Computed values

Compound & Space group & Method & Electrical resistivity of a square nanowire 8 nm wide at 300 K (r2SCAN, with any SOC correction) [micro-ohm cm] & Drude relaxation time at 300 K (r2SCAN, with any spin-orbit correction) [fs] & Phonon contribution to the resistivity at 77 K from Ziman's formula with the r2SCAN functional and any spin-orbit coupling (SOC) correction [micro-ohm cm] & r²SCAN intraband plasma frequency with spin-orbit coupling correction, if any [eV] & Phonon-limited TCR at 300 K (r2SCAN, including any SOC correction) [% per K] & Ratio of the largest to the smallest principal resistivity \\
\hline
LiSc$_2$Mg$_8$ & C2/m, monoclinic & r2SCAN meta-GGA & 38.9 & 14.4 & 3.68 & 3.71 & 0.368 & 1.40 \\